Computed values

HSE run on monoclinic HfO2 (P21/c), As on Hf's site, charge 0, spin 1/2, about C1 symmetry, nucleus: Hf with 7 O at 2.03 to 2.24 Å, 3.69 Å from the atom with the most spin (remark: this charge is never the stable one; the isotropic part lacks core polarization) finished: ¹⁷⁷Hf Fermi contact hyperfine interaction = 12.1 MHz, axial part (A∥ − A_iso)/2 of the ¹⁷⁷Hf hyperfine tensor = 1.55 MHz